First-principles data

With r2SCAN meta-GGA, we obtain for La at the Σ3 (111)[1-10] symmetric tilt grain boundary in bcc Mo (one solute atom per 0.69 nm²) (remark: not checked against measurements) a free-surface segregation energy, ΔE_seg^FS, relative to substitutional solute in bulk Mo, for the lowest-energy site on either fracture surface (negative = segregation favored) of -5.44 eV.